low-density a-InGaZnO<sub>4</sub> (5.24 g/cm³) with interstitial H (number of atoms: 168, sample index: 5) was studied in r2SCAN + transition-state theory (remark: a learned potential made the glass; not checked against measurements), where its ratio of the proton's diffusivity to the deuteron's (at 100 °C) equals 2.8, its ratio of the proton's diffusivity to the deuteron's (at 200 °C) equals 2.3, its ratio of the proton's diffusivity to the deuteron's (at 300 °C) equals 2.0 and its ratio of the proton's diffusivity to the deuteron's (at 400 °C) equals 1.8.